DFT results

Q: What does r²SCAN+rVV10 give for the etch step (*N)2(*NH)SiH + H2O(g) → (*N)2(*NH)Si(OH) + H2(g) (H2O replacing H) on NH₂/NH-terminated β-Si₃N₄(0001) (6.0 NH₂/nm², 6.0 NH/nm²) (1.50 nm² cell)?
A: The vacuum-referenced highest occupied eigenvalue of the slab prior to the step is -4.33 eV, the position of the slab's lowest empty level prior to reaction, with the vacuum level set to zero is -0.53 eV and the Δμ⊥ per cell (initial surface → TS, outward positive) is -0.03 e Å.

Task: estimate the r²SCAN+rVV10 result for the etch step (*O)SiF3 + CH2F2(g) → *OCH2F + SiF4(g) (CH2F2 breaking the last Si-O back bond; once the site has reacted with 2 HF) on α-cristobalite SiO₂ cut along the (101) plane and hydroxylated to 4.9 Q³ Si–OH groups per nm² (1.63 nm² cell).
Answer: E_HOMO − E_vac of the slab (after the step, any gaseous product desorbed) -7.96 eV, lowest unoccupied orbital energy ε_LUMO of the slab relative to E_vac (post-step, any volatile product removed) -1.43 eV and dipole moment change Δμz per cell (z pointing out of the surface, after minus before the step, any volatile product removed) 0.15 e Å

Task: estimate the r²SCAN+rVV10 result for the etch step (*Ge)(*GeH)2GeH + NH3(g) → (*Ge)(*GeH)GeH(NH2) + *GeH2 (NH3 breaking the Ge-Ge chain bond) on Ge(110) surface with each topmost Ge atom bonded to one H atom (1.36 nm² cell) (remark: its k-points omit Γ, so the gap may be too wide).
Answer: vacuum-referenced highest occupied eigenvalue of the slab prior to the step -4.97 eV and position of the slab's lowest empty level prior to reaction, with the vacuum level set to zero -2.84 eV

Task: estimate the r²SCAN+rVV10 result for the etch step Cl2(g) → Cl (on a further Si) + Cl (on the site's own Si and its neighbour H), with the surface's Si-H (the named bond) parted (the first reaction of Cl2 near the Si-H end group's bond of (*Si)(*SiH)2SiH) on Si(110) surface with each topmost Si atom bonded to one H atom (1.25 nm² cell) (remark: its k-points omit Γ, so the gap may be too wide).
Answer: vacuum-referenced highest occupied eigenvalue of the slab prior to the step -5.31 eV and position of the slab's lowest empty level prior to reaction, with the vacuum level set to zero -3.23 eV

Q: What does r²SCAN+rVV10 give for a neutral P atom on N's site in bare (112̄0) face of AlN (1.07 nm² cell) (remark: its k-points omit Γ, so the gap may be too wide)?
A: The highest occupied level of the slab (with P in the fifth atomic layer, relative to vacuum) is -5.66 eV and the lowest unoccupied level of the slab (with P in the fifth atomic layer, relative to vacuum) is -2.08 eV.

Task: estimate the r²SCAN+rVV10 result for the etch step (*Ge)(*GeH)(*Si)Si(OH) + H2O(g) + H2O(g) → (*Ge)(*GeH)Si(OH)2 + *SiH + H2O(g) (H2O breaking the Si-Si back bond, with a second H2O as the proton's relay) on OH/H-terminated Si₀.₅Ge₀.₅(100) (OH on Si and H on Ge in each dimer, alternating sides of the row) (at the Si that starts bonded to O at 1.66, Si at 2.36, Ge at 2.40 and Ge at 2.47 Å, whose 2.36 Å bond breaks, 1.22 nm² cell) (remark: its k-points omit Γ, so the gap may be too wide; one random arrangement of the alloy).
Answer: vacuum-referenced highest occupied eigenvalue of the slab prior to the step -4.73 eV, position of the slab's lowest empty level prior to reaction, with the vacuum level set to zero -3.24 eV and E_HOMO − E_vac of the slab (after the step, any gaseous product desorbed) -4.56 eV

Q: What does r²SCAN+rVV10 give for the pristine monoclinic HfO₂(1̄11) slab after adding 0.8 HCl per nm² as adsorbate (1.31 nm² cell)?
A: The VBM position of the slab on the absolute vacuum scale is -6.94 eV and the E_CBM − E_vac of the slab is -2.45 eV.

Task: estimate the r²SCAN+rVV10 result for anatase TiO₂(101), initially without adsorbates, modified by swapping 5.2 O per square nanometre for 2 F apiece (1.16 nm² cell).
Answer: VBM position of the slab on the absolute vacuum scale -9.56 eV and E_CBM − E_vac of the slab -6.83 eV

Task: estimate the r²SCAN+rVV10 result for hydroxylated monoclinic ZrO2(-111), with 4.5 bridging OH per nm², after adsorbing 4.5 HF per nm² (1.33 nm² cell) (remark: a rebuilt layer, which a real surface needn't reach).
Answer: VBM position of the slab on the absolute vacuum scale -7.20 eV and E_CBM − E_vac of the slab -2.78 eV

Q: What does r²SCAN+rVV10 give for an inhibitor layer of iodoethane (bound by EtI + H* → C2H5* + HI) on a-Al₂O₃ (7.2 OH/nm²) (1.11 nm² cell, 0.9 molecules per nm²) (remark: one patch of a glass that a learned potential made; the slab has a lower form)?
A: The highest occupied Kohn-Sham eigenvalue of the slab, measured from the vacuum level is -6.65 eV and the conduction-band edge of the slab with respect to the vacuum level is -2.03 eV.

Task: estimate the HSE06//r²SCAN+rVV10 result for originally adsorbate-free diamond(100) with rows of non-buckled dimers in 2×1 order, with 15.8 O nm⁻² added by adsorption (1.01 nm² cell) (remark: a rebuilt layer, which a real surface needn't reach; r2SCAN+rVV10 missed its lab check on level shifts; r2SCAN+rVV10's magnetism here may be an artefact).
Answer: VBM position of the slab on the absolute vacuum scale -9.67 eV and E_CBM − E_vac of the slab -6.34 eV

Q: What does r²SCAN+rVV10 give for the etch step *NH + HBr(g) → Br (held as an anion, near the surface but with no covalent bond to it) + *NH-H (HBr splitting its H-Br bond) on OH/H-terminated GaN(101̄0) (one OH per surface Ga, one H per surface N) (0.99 nm² cell)?
A: The vacuum-referenced highest occupied eigenvalue of the slab prior to the step is -6.52 eV and the position of the slab's lowest empty level prior to reaction, with the vacuum level set to zero is -3.64 eV.